First-principles data

r2SCAN predicts that hexagonal Co3SiTa2 (11-20) (space group P6_3/mmc) has a work function of 4.40 eV.
r2SCAN+rVV10 gives the (010) surface of TaW (space group Cmmm) a work function of 4.97 eV.
r2SCAN+rVV10 gives the (0001) surface of Hf2Te3 (space group P63/mmc) a work function of 4.54 eV.
r2SCAN gives monoclinic B2CoFe (210) (space group P2_1/m) a work function of 5.15 eV.
r2SCAN gives orthorhombic Hf2Zn3 (151) (space group Cmcm) a work function of 3.98 eV.
r2SCAN predicts that orthorhombic Ge2SSc3 (103) (space group Immm) has a work function of 4.32 eV.
r2SCAN gives the (332) surface of Zr4FePt (space group I422) a work function of 3.87 eV.
r2SCAN predicts that the (10-11) surface of GdCo3ZnB (space group P6/mmm) has a work function of 3.80 eV.
r2SCAN gives orthorhombic CaCuGe2 (131) (space group Cmcm) a work function of 3.86 eV.
r2SCAN+rVV10 predicts that the (102) surface of Tm2Hg (space group I4/mmm) has a work function of 3.60 eV.
r2SCAN gives tetragonal N5Sc4Ta (001) (space group I4/m) a work function of 2.12 eV.
r2SCAN+rVV10 gives the (31-1) surface of YNb2O6 (space group C2/m) a work function of 3.49 eV.